Relaxed structures from a DFT study of the reaction NH3* → NH2* + H* on Si-terminated TaSi2(10-12) precovered with 7.9 N per nm²

They can include metastable forms and reference structures, such as a clean host or a free molecule. Learned potentials proposed many of the starting structures, and made any amorphous part.

A slab (N12Si60Ta27), relaxed in rev-vdW-DF2 with the first 45 atoms held:
99
Lattice="14.3049 0 0 -4.6427 10.6756 0 0 0 22.5" pbc="T T F"
Si 10.787 1.638 6
Si 6.519 2.264 6.038
Si -0.298 5.197 6
Si 9.74 5.822 6.038
Si 2.923 8.755 6
Si -1.344 9.381 6.038
Si 13.721 0.529 6.488
Si 2.636 4.087 6.488
Si 5.857 7.646 6.488
Ta 8.317 0.564 6.88
Si 4.068 1.101 6.86
Ta 11.538 4.123 6.88
Si 7.289 4.66 6.86
Ta 0.454 7.681 6.88
Si 10.509 8.218 6.86
Ta 0.257 3.004 7.31
Ta 3.478 6.563 7.31
Ta 6.698 10.121 7.31
Ta 1.67 0.107 7.74
Ta 4.891 3.665 7.74
Ta 8.112 7.224 7.74
Si 9.069 3.049 7.759
Si -2.015 6.607 7.759
Si 1.205 10.166 7.759
Si 12.182 1.921 8.132
Si 1.098 5.48 8.132
Si 4.319 9.038 8.132
Si 6.761 2.045 8.581
Si 2.493 2.671 8.62
Si 9.981 5.604 8.581
Si 5.714 6.229 8.62
Si -1.103 9.162 8.581
Si 8.935 9.788 8.62
Si 9.695 0.936 9.069
Si -1.389 4.494 9.069
Si 1.831 8.053 9.069
Si 0.042 1.508 9.442
Si 3.263 5.067 9.442
Si 6.483 8.625 9.442
Ta 4.291 0.971 9.461
Ta 7.512 4.53 9.461
Ta 10.733 8.088 9.461
Ta 10.536 3.411 9.891
Ta -0.548 6.97 9.891
Ta 2.672 10.528 9.891
Ta 11.905 0.512 10.349
Si 5.035 3.454 10.29
Ta 0.865 4.061 10.295
Si 8.312 7.056 10.306
Si -2.818 10.575 10.308
Ta 4.075 7.632 10.358
Si 11.414 5.858 10.637
Si 8.176 2.26 10.65
Si 0.344 9.395 10.671
Si 2.774 2.483 11.214
Si 12.765 3.057 11.235
Si 5.994 6.064 11.166
Si 1.698 6.636 11.187
Si 4.871 10.152 11.189
Si 9.194 9.655 11.273
Si 5.746 1.327 11.575
Si 8.965 4.957 11.556
Si -2.127 8.469 11.567
Si -0.729 5.485 11.975
Ta 0.385 1.439 12.062
Ta 3.579 4.943 12.056
Ta 6.819 8.473 12.054
Si 2.438 9.016 12.116
Si 10.274 2.073 12.206
Ta 6.521 3.807 12.415
Ta 3.225 0.189 12.494
Ta 9.866 7.312 12.55
Si 1.252 4.29 12.939
Ta 11.159 4.529 12.87
Ta 0.02 8.116 12.932
Si 11.844 0.434 12.977
Ta 7.933 0.987 13.136
Si 4.496 7.603 13.119
N 4.828 3.716 13.325
N 8.074 7.277 13.302
N 1.563 0.302 13.474
N 0.611 2.913 13.688
Si 6.805 6.184 13.707
Si 3.586 2.627 13.8
N 7.772 2.852 13.755
N 3.586 6.314 13.774
Si 1.863 6.414 13.81
N 11.087 6.401 13.83
N 6.639 9.746 13.829
N 13.224 1.052 13.856
Si -1.058 2.857 13.922
N -0.129 9.84 13.862
Si 9.798 10.184 14.023
Si 5.342 0.675 14.095
Si 8.654 4.29 14.094
Si -1.575 6.046 14.349
Si 5.005 9.549 14.27
N 12.449 4.234 14.571
N 8.712 0.196 14.656
